Calculations on a Ga atom (bonded to 4 O at 1.79 to 1.87 Å) in amorphous In-Ga-Zn oxide (In:Ga:Zn = 1:3:2) (defect-free, quenched sample 2) with r2SCAN with semicore states (remark: such values missed their lab check; a learned potential made the glass) yield a gallium-71 quadrupolar coupling C_Q of 16.5 MHz.
Calculations on a Ga atom (bonded to 4 O; 3.68 Å from the defect) at interstitial H (charge -1; as H on metal; nearest metals In at 1.8 Å, In at 2.0 Å, In at 3.3 Å, Zn at 3.4 Å and Ga at 3.4 Å) in low-density a-InGaZnO₄ model with ρ = 5.53 g·cm⁻³ with HSE06 on r2SCAN geometries (remark: such values missed their lab check; a learned potential made the glass; usually not the lowest form at this charge) yield a gallium-71 quadrupolar coupling C_Q of 12.8 MHz.
With HSE06 on r2SCAN geometries, we obtain for a Ga atom (with a share of the trapped electrons; neighbours O at 1.92, 1.95 and 1.97 Å; nearest metal Ga at 2.36 Å; 2.71 Å from the defect) at an O vacancy holding one H (charge -1; as H on metal; the missing O was bonded to 3 Ga; nearest metals Ga at 1.7 Å, Ga at 1.9 Å, Ga at 2.2 Å, Ga at 2.7 Å and Ga at 3.2 Å) in amorphous Ga₂O₃ (remark: such values missed their lab check; a learned potential made the glass; metals trap two of the electrons, and in HSE06 such forms are almost never as stable as charge +1; the sign means little, as η is near 1) a gallium-71 quadrupolar coupling C_Q of 20.0 MHz and an electric-field-gradient (EFG) asymmetry η of 0.97.
With LAK on r2SCAN geometries, we obtain for a Ga atom (bonded to 4 O; 2.71 Å from the defect) at interstitial H (charge -1; as H on metal; nearest metals In at 1.8 Å, Ga at 2.2 Å, Ga at 2.7 Å, Zn at 3.1 Å and In at 3.1 Å) in amorphous InGaZnO_x (In/Ga/Zn molar ratio 1/2/1) (remark: such values missed their lab check; a learned potential made the glass; usually not the lowest form at this charge) a gallium-71 quadrupolar coupling C_Q of -22.6 MHz.